Within ωB97M-V//ωB97X-D3(BJ), the gas-phase protolysis WH(O)2Cl + H2 → WH2(O)2 + HCl is found to have a Eckart tunneling factor at the highest transition state (100 °C) of 0.87, a Eckart tunneling factor at the highest transition state (200 °C) of 0.88, a Eckart tunneling factor at the highest transition state (300 °C) of 0.89 and a Eckart tunneling factor at the highest transition state (400 °C) of 0.90.

the gas-phase formation of SiCl3CH3 and InH(CH3)2 from SiHCl3 and In(CH3)3 via ligand exchange was studied in ωB97M-V//ωB97X-D3(BJ), where its Eckart tunneling factor at the highest transition state (100 °C) equals 1, its Eckart tunneling factor at the highest transition state (200 °C) equals 1, its Eckart tunneling factor at the highest transition state (300 °C) equals 1 and its Eckart tunneling factor at the highest transition state (400 °C) equals 1.

Within ωB97M-V//ωB97X-D3(BJ), the gas-phase formation of Ti(OH)3Br and HBr from Ti(OH)2Br2 and H2O by protonolysis is found to have a Eckart tunneling factor at the highest transition state (100 °C) of 1.3, a Eckart tunneling factor at the highest transition state (200 °C) of 1.2, a Eckart tunneling factor at the highest transition state (300 °C) of 1.1 and a Eckart tunneling factor at the highest transition state (400 °C) of 1.1.

Within ωB97M-V//ωB97X-D3(BJ), the silyl-transfer reaction Ta(CH3O)5 + Si2H6 → Ta(CH3O)4(SiH3) + SiH3OCH3 in the gas phase is found to have a Eckart tunneling factor at the highest transition state (100 °C) of 1, a Eckart tunneling factor at the highest transition state (200 °C) of 1, a Eckart tunneling factor at the highest transition state (300 °C) of 1 and a Eckart tunneling factor at the highest transition state (400 °C) of 1.